Simulation summary

Task: estimate the r2SCAN+rVV10 result for C$_{16}$H$_{18}$N$_2$O$_3$ in P2$_1$, monoclinic.
Answer: calculated energy gap 3.44 eV

Q: What does r2SCAN with spin–orbit coupling give for InBiCaBr$_6$ in P$\bar{3}$1c, trigonal?
A: The magnitude of the valence-band spin splitting is 0.00 meV, the k-linear spin-splitting coefficient of the valence band is 0.00 eV Å, the energy separation of the spin-split conduction bands is 0.00 meV and the conduction band spin splitting parameter α$_c$ is 0.00 eV Å.

Task: estimate the r²SCAN result for Co$_4$Mn$_3$Ti in Im$\bar{3}$m, cubic.
Answer: C$_{11}$ 296 GPa, C$_{12}$ 133 GPa and C$_{44}$ 127 GPa

Task: estimate the r²SCAN result for InAg$_6$Ca$_{12}$ in Im$\bar{3}$, cubic.
Answer: Ca 3d projected DOS at the Fermi level (states/eV per Ca atom) 0.64, Ag 4d projected DOS at the Fermi level (states/eV per Ag atom) 0.021, In 5s projected DOS at the Fermi level (states/eV per In atom) 0.006 and In 5p projected DOS at the Fermi level (states/eV per In atom) 0.97

Task: estimate the r2SCAN+rVV10 result for SbBrO$_2$F$_6$ in P2/c, monoclinic.
Answer: magnitude of the Br quadrupole coupling constant 228 MHz, highest ν$_{NQR}$(Br) 117 MHz, principal EFG component V$_{zz}$ at the O site -17.7 ×10²¹ V/m², oxygen electric field gradient (EFG) asymmetry parameter 0.45, magnitude of the O quadrupole coupling constant 11.0 MHz and highest ν$_{NQR}$(O) 3.17 MHz

Task: estimate the r²SCAN result for Ir$_4$TiLa$_2$P$_3$ in P$\bar{4}$m2, tetragonal.
Answer: density of states at the Fermi level with spin-orbit coupling 0.47 per eV per atom and E$_{coh}$ (SOC) 5.89 eV per atom

Q: What does r2SCAN shifted to the HSE06 gap give for Yb$_2$P$_2$O$_7$ in C2/m, monoclinic?
A: The refractive index at 37° from [001] at a wavelength of 589 nm is 1.87, the RI at 589 nm (vibration direction 27° from a) is 1.89 and the refractive index along the b axis at 589 nm is 1.90.

Task: estimate the r²SCAN result for barium orthogermanate in P2$_1$/m, monoclinic.
Answer: electron effective mass along b 0.41 m_e, m$_e$* at 7° from the (100) plane normal 0.45 m_e and conduction-band effective mass at 7° from the c axis 0.52 m_e

Q: What does r2SCAN+U+rVV10 shifted to the HSE06 gap give for vanadium tetrafluoride in I4/mmm, tetragonal?
A: The n(0) is 1.71, the electronic contribution to the dielectric constant is 2.91, the optical constant n at 589 nm is 1.74, the long-wavelength birefringence is 0.302, the Δn(589 nm) is 0.324 and the Abbe no. is 34.

Q: What does r²SCAN give for RbBaRhF6 in F-43m?
A: The electron band mass is 2.50 m_e.

Q: What does r²SCAN give for ThCu$_2$Sr$_2$Se$_5$ in C2/m, monoclinic?
A: The r²SCAN energy gap without spin-orbit interaction is 0.92 eV.

Q: What does r2SCAN+rVV10 give for RhYCa in I4mm, tetragonal?
A: The Re ε$_r$ at 633 nm wavelength is -6.1 and the absorptive part ε$_2$ of the complex permittivity for 633 nm light is 12.

Task: estimate the r2SCAN+rVV10 result for BiSc$_6$Sb$_2$Te$_3$ in C2/m, monoclinic.
Answer: σ$_{abs}$/V for a small spherical nanoparticle in water at λ = 400–700 nm 13 μm²/μm³ and σ$_{abs}$/V for a small spherical nanoparticle in water at λ = 700–1350 nm 11 μm²/μm³

Q: What does r2SCAN with spin–orbit coupling give for V$_6$BaK$_4$O$_{18}$ in R3c, rhombohedral?
A: The magnitude of the valence-band spin splitting is 0.00 meV and the energy separation of the spin-split conduction bands is 1 meV.

Task: estimate the r²SCAN result for ZnPtSi in Pnma, orthorhombic.
Answer: mean Bader charge on platinum atoms -1.59 e, mean Bader charge on zinc atoms 0.60 e and mean Bader charge on silicon atoms 0.99 e

Q: What does r²SCAN give for InAuLaCa in F$\bar{4}$3m, cubic?
A: The σ$_{abs}$/V for a small spherical nanoparticle in water at λ = 400–700 nm is 30 μm²/μm³ and the σ$_{abs}$/V for a small spherical nanoparticle in water at λ = 700–1350 nm is 7.1 μm²/μm³.